Crystal & Space group & System & Functional & Remark & Result & expt. \\
\hline
MgCd2HgSe4 & Pmm2 & Cl substituting for Se (next to 2 Cd and 2 Hg), 1 in 16 & MS0 & - & theoretical widest gap in the density of states around EF 1.006 eV; theoretical electronic gap between occupied and empty levels 0.000 eV & - \\
beta-tungsten monoboride & - & (100) facet, slab thickness = 9.5 Å & r2SCAN & - & nearest-neighbor distance averaged over all atoms 2.067 Å; separation of the film's two opposite outermost atomic planes 7.902 Å; minimum interatomic distance 1.808 Å & - \\
strontium lutetium oxide & Cmcm, no. 63 & calcium atom occupying a strontium lattice site, substitution level 1/4 & HSE06 & - & unit cell dimension a 3.290 Å; unit cell dimension b 10.90 Å; c lattice constant 10.94 Å; mean distance between the dopant and its 6 nearest neighbours 2.508 Å; ΔV_atom/V_atom -1.232 % & - \\
La2Pt8P & Cm, no. 8 & neutral platinum vacancy (site 5 of 5), 33-atom cell, μi = μi(pure element) & r2SCAN & - & E_f 1.99 eV & - \\
Ba4B2N4O & Cmce, no. 64 & rubidium atom occupying a barium lattice site (10-fold site), substitution level 1/16 & HSE06 & - & theoretical widest gap in the density of states around EF 3.994 eV; theoretical electronic gap between occupied and empty levels 0.000 eV & - \\
ordered Zr0.5Ti0.5TaSi4 & C2, no. 5 & niobium atom occupying a tantalum lattice site, substitution level 1/6 & HSE06 & - & DOS within ~0.4 eV of EF 0.337 states/eV per atom & - \\
AgCuAu2Sn2 & Immm, no. 71 & - & WC & - & theoretical band gap Eg 0.00 eV & - \\
Co2AgCu & R3m, no. 160 & - & PET-OMat-S (machine-learned potential) & - & G_Hill 52.84 GPa; aggregate Young's modulus Y (VRH) 141.0 GPa; C11 250.3 GPa; C12 114.5 GPa; C13 80.16 GPa; C33 228.8 GPa & - \\
InCrO3 & R-3 & (10-11) surface, 8.6 Å film & mBEEF & - & maximum local spin moment 2.852 Bohr magnetons & - \\
Cd4AsSe2I & I-42m & (100) surface, 12.4 Å film & r2SCAN & - & VBM depth below vacuum 5.27 eV & - \\
Mn2CrGeS6 & R3, no. 146 & neutral chromium on the manganese site (site 1 of 2), 30-atom cell, μi = μi(pure element) & PBEsol & - & E_f -0.21 eV & - \\
ordered Mg0.5Zn0.5Te & Pnma, no. 62 & - & HSE06 & - & unit cell dimension a 11.28 Å; unit cell dimension b 4.477 Å; c lattice constant 11.57 Å; D_calc 3.920 g cm⁻³; nearest-neighbor distance averaged over all atoms 2.679 Å; minimum interatomic distance 2.627 Å & - \\
LaIrZn & P-62m & - & MS-B86bl & - & V/N 20.6 Å³ per atom & - \\
Y5PtS4 & I4/mmm, no. 139 & (100) facet, slab thickness = 7.8 Å & HSE06 & - & DOS within ~0.2 eV of EF 0.419 states/eV per atom & - \\
Mg5Rh6Cu & Immm & (001) surface, 19.4 Å film & HSE06 & - & work function 4.27 eV & - \\
NbW3Se8 & Imm2, no. 44 & antimony atom occupying a tungsten lattice site (site 1 of 2), substitution level 1/6 & r2SCAN & doubtful: it includes the strain energy of another functional's geometry & substitutional energy 3.51 eV & - \\
ScMn2Ga4 & I4/mmm, no. 139 & - & MACE-MPA-0 (machine-learned potential) & - & ΔHf -0.35 eV/atom & - \\
Zr3Ti4NiSi8 & Pm, no. 6 & neutral zirconium vacancy (site 2 of 3), 32-site supercell & r2SCAN+SOC & - & DOS within ~0.4 eV of EF 0.474 states/eV per atom & - \\
BaGe3TeSe3 & Cm, no. 8 & - & r2SCAN & - & electron effective mass m* 0.25 m_e & - \\
rhombohedral indium oxide & - & (0001) facet, slab thickness = 9.7 Å & r2SCAN & - & VBM depth below vacuum 6.55 eV & In2O3 (Ia-3): ionisation energy = 8.15 eV \\
TiTaNb3 & P-1, no. 2 & - & r2SCAN+SOC & - & DOS within ~0.4 eV of EF 1.352 states/eV per atom & - \\
Rh2CuSi & P4/mmm, no. 123 & gallium atom occupying a silicon lattice site, substitution level 1/8 & r2SCAN & - & unit cell dimension a 2.889 Å; c lattice constant 6.067 Å; mean distance between the dopant and its 8 nearest neighbours 2.519 Å; ΔV_atom/V_atom 0.452 % & - \\
dinickel boride & I4/mcm, no. 140 & rhodium atom occupying a nickel lattice site, substitution level 1/16 & HSE06 & doubtful: it includes the strain energy of another functional's geometry & substitutional energy 0.01 eV & - \\
Cu2ZnSnSSe3 & P1, no. 1 & indium atom occupying a tin lattice site, substitution level 1/4 & r2SCAN & - & substitutional energy -0.56 eV & - \\
stannite Cu2ZnGeS4 & I-42m & Ga substituting for Cu, 1 in 10 & WC & doubtful: it includes the strain energy of another functional's geometry & substitutional energy 0.88 eV & - \\
Ga7AlSb8 & Pmm2 & neutral Ga vacancy (site 2 of 5), 32-atom cell & r2SCAN & - & avg. 1NN radial relaxation around the defect (+ outward, − inward) -0.232 Å; maximum displacement of a host atom from its unrelaxed position 0.260 Å & - \\
Nb2IrSi2 & C2/m, no. 12 & bismuth atom occupying a silicon lattice site (next to 1 Ir, 7 Nb and 1 Si), substitution level 1/12 & vdW-DF-C09 & - & DOS within ~0.4 eV of EF 0.507 states/eV per atom & - \\
LaO2 & C2/m, no. 12 & (010) facet, slab thickness = 8.2 Å & HSE06 & - & VBM depth below vacuum 4.58 eV & - \\
Rb2CdCl2Br2 & I4/mmm, no. 139 & neutral bromine vacancy, 35-site supercell & DD-r2SCANH & doubtful: the k-mesh, or the interpolation on it, may be too coarse & theoretical widest gap in the density of states around EF 4.058 eV & - \\
MgZn5Se4Te2 & P31m & - & HSE06 & - & V/N 25.6 Å³ per atom & - \\
CaPtCuGa2 & P4/nmm, no. 129 & (100) facet, slab thickness = 6.4 Å & HSE06 & - & theoretical band gap Eg 0.00 eV & - \\
Hf2PdH2 & I4/mmm, no. 139 & - & rMS-RPBEl & doubtful: it includes the strain energy of another functional's geometry & ΔHf -0.51 eV/atom & - \\